DFT results

crystal & space group & functional & electronic DOS in a window of about ±0.2 eV centered on the Fermi energy [states/eV per atom] \\
\hline
Ta3Nb4 & I4/mmm & LDA & 1.481 \\